With rev-vdW-DF2//r²SCAN+rVV10, we obtain for the reaction HfCl4 → HfCl3* + Cl* at a full inhibitor layer of 1,2-ethanedithiol (bound by ethanedithiol + OH* → C2H5S2* + H2O; 3.3 per nm²) on a-HfO<sub>2</sub> slab with 6.7 surface OH per nm² (cell footprint 1.19 nm²) (remark: not checked against measurements; one patch of a glass that a learned potential made) a transition-state energy (relative to the separated reactants) of 0.01 eV, an activation barrier (from the adsorbed state) of 1.00 eV, a shift of the transition-state energy by the inhibitor (inhibited less uninhibited surface, each at its best site) of 1.77 eV and a reaction energy (from the separated reactants to the adsorbed products) of -0.38 eV.